Simulation summary

When Sc4Zn3Si (space group No. 166) is calculated with BLYP, the near-Fermi-level density of states (DOS, window half-width ≈ 0.2 eV) is 0.730 states/eV per atom. We ran MS1 on MnFe2Ge3 (space group No. 65) and found that its near-Fermi-level density of states (DOS, window half-width ≈ 0.2 eV) is 0.480 states/eV per atom, its near-E_F spin polarization is -23.56 % and its highest spin moment of any atom is 2.357 μB. When YScSb (space group No. 129) is calculated with HSEsol, the near-Fermi-level density of states (DOS, window half-width ≈ 0.2 eV) is 0.608 states/eV per atom, the Voigt–Reuss–Hill shear modulus is 50.80 GPa, the VRH-averaged elastic modulus E is 125.7 GPa, the second-order elastic constant C11 is 126.8 GPa, the second-order elastic constant C12 is 64.12 GPa and the second-order elastic constant C13 is 41.11 GPa. We ran r2SCAN meta-GGA on Sc3PdGa3Ge2 (space group No. 189) and found that its near-Fermi-level density of states (DOS, window half-width ≈ 0.2 eV) is 0.432 states/eV per atom. We ran r2SCAN meta-GGA on TiAuSi2 (space group P4/mmm) (on the lattice of TiAuAl2) and found that its near-Fermi-level density of states (DOS, window half-width ≈ 0.2 eV) is 0.522 states/eV per atom, its ⟨v_F⟩ is 4.791 10⁵ m/s, its direction-averaged ω_p is 5.421 eV, its Drude ħω_p (ab-plane component) is 5.149 eV, its intraband plasma energy for polarisation parallel to the c axis is 5.928 eV and its (ρλ)_avg over directions is 10.91 10⁻¹⁶ Ω m². When kotulskite (palladium monotelluride) (space group No. 194) is calculated with r2SCAN meta-GGA, the near-Fermi-level density of states (DOS, window half-width ≈ 0.2 eV) is 0.515 states/eV per atom and the ⟨v_F⟩ is 5.793 10⁵ m/s. When TiAu4Al (space group No. 65) is calculated with HSE06 hybrid DFT, the near-Fermi-level density of states (DOS, window half-width ≈ 0.2 eV) is 0.174 states/eV per atom. When CrIr3 (space group No. 221) is calculated with r²SCAN+SOC, the near-Fermi-level density of states (DOS, window half-width ≈ 0.2 eV) is 0.686 states/eV per atom, the highest spin moment of any atom is 2.479 μB and the maximum magnitude of the site-projected orbital moment is 0.091 μB. We ran LAK on Ag2Si (space group No. 129) and found that its near-Fermi-level density of states (DOS, window half-width ≈ 0.2 eV) is 0.432 states/eV per atom. We ran optB88-vdW on VOsPt2 (space group No. 123) and found that its near-Fermi-level density of states (DOS, window half-width ≈ 0.2 eV) is 0.899 states/eV per atom, its ⟨v_F⟩ is 3.578 10⁵ m/s, its near-E_F spin polarization is 32.33 % and its highest spin moment of any atom is 0.422 μB. We ran SCAN+rVV10 on Pd2AuIn (space group No. 123) and found that its near-Fermi-level density of states (DOS, window half-width ≈ 0.2 eV) is 0.167 states/eV per atom and its ⟨v_F⟩ is 6.548 10⁵ m/s. We ran SCAN on IrRu (space group No. 166) and found that its near-Fermi-level density of states (DOS, window half-width ≈ 0.2 eV) is 0.797 states/eV per atom and its ⟨v_F⟩ is 7.681 10⁵ m/s. When BaAg2Si2 (space group I4/mmm) (+2% biaxial strain in the (110) plane) is calculated with r²SCAN+SOC, the near-Fermi-level density of states (DOS, window half-width ≈ 0.2 eV) is 0.349 states/eV per atom, the ΔE vs. the undeformed cell is 6.960 meV atom⁻¹ and the mean in-plane normal stress in the tension-positive convention is 2.476 GPa. We ran SOGGA on TaCuAl (space group Imma) and found that its near-Fermi-level density of states (DOS, window half-width ≈ 0.2 eV) is 0.516 states/eV per atom. We ran r2SCAN meta-GGA on Zn2ScPd2 (space group No. 12) (constrained to the Mg2ScPd2 lattice) and found that its near-Fermi-level density of states (DOS, window half-width ≈ 0.2 eV) is 0.487 states/eV per atom. When ordered AlSnSe1.5S0.5 (space group No. 42) (-4.5% axial strain along [010] at fixed cross-section) is calculated with HISS, the near-Fermi-level density of states (DOS, window half-width ≈ 0.2 eV) is 0.197 states/eV per atom, the ΔE vs. the undeformed cell is 9.353 meV atom⁻¹ and the tension-positive uniaxial stress is -2.946 GPa.